Calculated properties

[r2SCAN+U] In3MoO7 [P21]: m*_DOS (electrons) = 0.20 m_0, electron effective density of states (Nc) at 300 K = 2.3e+18 cm^-3, splitting between the lowest CB and the next like-spin CB = 1.40 eV, energy distance to the bottom of the conduction band of opposite spin = 0.34 eV, effective mass (holes) = 5.3 m_0, density-of-states mass md* for holes = 9.3 m_0
[r2SCAN+rVV10] BiSe3Sn [P21/m, monoclinic] (remark: metallic, and in good metals electrons carry most of the heat): K/G = 2.62, longitudinal wave velocity = 2.89 km s⁻¹, sound velocity vT (shear mode) = 1.46 km s⁻¹, Debye velocity = 1.63 km s⁻¹, Debye temp. = 159 K, minimal lattice thermal conductivity (k_min) = 0.35 W/mK
[DFT (r2SCAN)] Tl2MgPu3O12 [C2/m]: energy above the hull (EAH) = 103 meV per atom, cohesive energy = 5.00 eV per atom, density = 7.30 g/cm3, DFT+SOC formation energy = -2.308 eV per atom
[DFT (r2SCAN)] LaIr2Si [I41/amd]: Fermi-level DOS including spin-orbit effects = 0.36 per eV per atom, E_coh with spin-orbit coupling = 6.37 eV per atom
[DFT (r2SCAN)] ordered Sr0.5Ca0.5AgAs [P-3m1, trigonal]: K/G = 1.71, longitudinal wave velocity = 4.23 km s⁻¹, sound velocity vT (shear mode) = 2.42 km s⁻¹, Debye velocity = 2.69 km s⁻¹, Debye temp. = 279 K, minimal lattice thermal conductivity (k_min) = 0.61 W/mK
[DFT (r2SCAN)] Ag5Sb [Amm2, orthorhombic]: smallest silver–silver separation d_min = 2.88 angstrom, first-neighbor distance r(Ag–Sb) = 2.99 angstrom
[DFT (r2SCAN)] CaLa3S4 [Cmmm, orthorhombic]: real dielectric function ε1(633 nm) = -0.65, Im(ε) at 633 nm = 1.9
[DFT (r2SCAN)] CaGe3Pt2 [C2/m, monoclinic]: average QTAIM charge of Ca = 1.45 e, average QTAIM charge of Pt = -1.09 e, average QTAIM charge of Ge = 0.24 e